1. BaSrAg2S2F2 [P4mm]: r²SCAN averaged Ag self-IFC 40 N/m, averaged Ba self-IFC 103 N/m, averaged Sr self-IFC 90 N/m, averaged S self-IFC 74 N/m, averaged F self-IFC 70 N/m
2. spinel magnesium gallate [Fd-3m, #227]: r²SCAN averaged Mg self-IFC 206 N/m, averaged Ga self-IFC 291 N/m, averaged O self-IFC 232 N/m
3. α-molybdenum trioxide: r2SCAN+rVV10 averaged Mo self-IFC 757 N/m, averaged O self-IFC 278 N/m
4. rhombohedral GaTe (gallium telluride) [R-3m, #166]: r2SCAN+rVV10 averaged Ga self-IFC 133 N/m, averaged Te self-IFC 109 N/m
5. triclinic K2Co(H2P2O7)2·2H2O [P-1, #2]: r2SCAN+U averaged K self-IFC 30 N/m, averaged Co self-IFC 185 N/m, averaged H self-IFC 217 N/m, averaged P self-IFC 1044 N/m, averaged O self-IFC 413 N/m
6. monoclinic ordered RuSb0.5As1.5 [Pm, #6]: r²SCAN averaged Ru self-IFC 259 N/m, averaged Sb self-IFC 223 N/m, averaged As self-IFC 189 N/m
7. Cs3Ti2Br9 [Cmc21]: r2SCAN+U+rVV10 averaged Cs self-IFC 23 N/m, averaged Ti self-IFC 145 N/m, averaged Br self-IFC 59 N/m
8. tetragonal Ca2CuO2F2 [I4/mmm, #139]: r²SCAN averaged Ca self-IFC 126 N/m, averaged Cu self-IFC 244 N/m, averaged O self-IFC 152 N/m, averaged F self-IFC 88 N/m
9. cubic Ba2PtTiO6 [Fm-3m, #225]: r²SCAN averaged Ba self-IFC 134 N/m, averaged Pt self-IFC 565 N/m, averaged Ti self-IFC 248 N/m, averaged O self-IFC 176 N/m
10. monoclinic Li2ZnGeS4 [Pc, #7]: r²SCAN averaged Li self-IFC 48 N/m, averaged Zn self-IFC 109 N/m, averaged Ge self-IFC 269 N/m, averaged S self-IFC 142 N/m
11. cubic NaYRuH6 [F-43m, #216]: r²SCAN averaged Na self-IFC 57 N/m, averaged Y self-IFC 133 N/m, averaged Ru self-IFC 502 N/m, averaged H self-IFC 85 N/m
12. rhombohedral MgGa2Se2S2 [R-3m, #166]: r2SCAN+rVV10 averaged Mg self-IFC 91 N/m, averaged Ga self-IFC 170 N/m, averaged Se self-IFC 132 N/m, averaged S self-IFC 144 N/m